First-principles data

monoclinic Li$_{2}$TaNbO$_{6}$ (No. 15)
functional: PBE
D$_{calc}$: 5.085 g/cc
⟨d$_{NN}$⟩: 1.983 angstrom
a: 5.099 angstrom
lattice parameter b: 9.722 angstrom
cell parameter along the c axis: 10.29 angstrom
cell angle beta (conventional cell): 100.6 deg

diamond (carbon)
functional: PBEsol
D$_{calc}$: 3.544 g/cc
⟨d$_{NN}$⟩: 1.540 angstrom
a: 3.558 angstrom
mean distance d$_{avg}$ of the 4 nearest atoms from the C site: 1.540 angstrom
measured: density 3.51 g/cm³ (cubic), a = 3.567 Å (diamond, 300 K)

orthorhombic tellurium (Te) (No. 65)
functional: PBEsol
D$_{calc}$: 6.797 g/cc
⟨d$_{NN}$⟩: 3.138 angstrom
a: 4.321 angstrom
lattice parameter b: 4.598 angstrom
cell parameter along the c axis: 3.138 angstrom
shortest Te–X distance (X any atom): 3.138 angstrom
measured: Te (A8, P3121): density 6.23 g/cm³ (X-ray)

cubic MgZnSc$_{4}$O$_{8}$ (No. 216)
functional: r2SCAN
D$_{calc}$: 3.933 g/cc
⟨d$_{NN}$⟩: 2.051 angstrom
a: 8.756 angstrom
mean distance d$_{avg}$ of the 6 nearest atoms from the Sc site: 2.117 angstrom